DFT results

compound	symmetry	system	functional	computed band gap [eV]
ordered Na0.5Li0.5BeP	P-3m1, No. 164	-	HSE12	2.49
NaRbO	F-43m, No. 216	-	DD-PBE0	3.57
CuRu4Nb3	I4/mmm, No. 139	-3.6% biaxial strain in the (001) plane, other dimensions held	HSE06	0.00
TaBi2NaO6	R3, No. 146	+1.5% biaxial strain in the (10-10) plane	HSE06	4.19